At the HSEsol level, Ba2SnPbS4 [P2_1] (remark: doubtful: it includes the strain energy of another functional's geometry) shows a mixing enthalpy with respect to P21/c BaSnS2 and P21/c BaPbS2 of -6.425 meV per atom.